Computed values

mBEEF run on Nb2RhS6, neutral S vacancy (site 1 of 3) in a sheet, 45-atom cell, μi = μi(pure element) (remark: doubtful: it includes the strain energy of another functional's geometry) finished: formation energy = 1.47 eV
PET-OMat-S (machine-learned potential) run on Sr3YPt8 in No. 8, neutral Sr vacancy (next to 12 Pt and 4 Sr), 36-atom cell, μi = μi(pure element) finished: formation energy = 1.55 eV
r²SCAN run on GaSb in No. 136, neutral Sb vacancy, 32-atom cell, Ga-rich growth conditions (remark: doubtful) finished: formation energy = 2.54 eV
GGA-PBEsol run on Hf3TaN4 in No. 25, neutral C interstitial, 32-atom cell, μi = μi(pure element) finished: formation energy = 4.19 eV
r2SCAN+rVV10 run on Zn2TiO4 in No. 227, neutral Ti vacancy, 28-atom cell, μi = μi(pure element) finished: formation energy = 14.63 eV
LDA run on In2GaAl4P7 in No. 8, neutral In vacancy (site 1 of 2), 28-atom cell, μi = μi(pure element) (remark: doubtful: it includes the strain energy of another functional's geometry) finished: formation energy = 4.46 eV
GGA-PBEsol run on Ti6NO in No. 148, neutral N vacancy, 32-atom cell, μi = μi(pure element) finished: formation energy = 4.32 eV
WC run on Zn2SnSi2O8 in No. 12, neutral H interstitial, 26-atom cell, μi = μi(pure element) (remark: doubtful: it includes the strain energy of another functional's geometry) finished: formation energy = 0.24 eV